Simulation summary

Formula  System  Theory  Remark  ⁷¹Ga quadrupolar coupling constant C_Q [MHz]
amorphous InGaZnO₄ with a low mass density of 4.75 g cm⁻³  Ga atom (bonded to 4 O; 3.93 Å from the defect) at an O vacancy holding two H (charge 0; as two H on metals; the missing O was bonded to 1 In, 1 Ga and 1 Zn; nearest metals Ga at 2.0 Å, Zn at 2.2 Å, In at 2.2 Å, Ga at 3.0 Å and Zn at 3.7 Å)  HSE06 on r2SCAN geometries  such values missed their lab check; a learned potential made the glass  28.3